DFT results

CdZn$_2$O$_3$ (No. 119) was studied in DFT (PBEsol), where its volume per atom equals 13 Å³/atom.
Within PET-OMat-S (machine-learned potential), Ni$_5$PdIn$_9$ (No. 157) is found to have a volume per atom of 19 Å³/atom.
Within PET-OMat-S (machine-learned potential), Mo$_2$P$_3$ (No. 12) is found to have a volume per atom of 16 Å³/atom.
V$_4$C$_3$O (No. 166) was studied in HSE06 hybrid DFT, where its volume per atom equals 9 Å³/atom.
Within MACE-MPA-0+D3(BJ) (machine-learned potential), Mg$_2$SnSiN$_4$ (No. 121) (at 3 GPa) is found to have a volume per atom of 12 Å³/atom.
Within rSCAN, YHfTaO$_6$ (No. 163) is found to have a volume per atom of 13 Å³/atom.
Within PET-OMat-S+D3(BJ) (machine-learned potential), He (Fm-3m) is found to have a volume per atom of 11 Å³/atom.
Within r2SCAN meta-GGA, TiNi$_2$Si$_3$ (No. 160) (at 3 GPa) is found to have a volume per atom of 13 Å³/atom.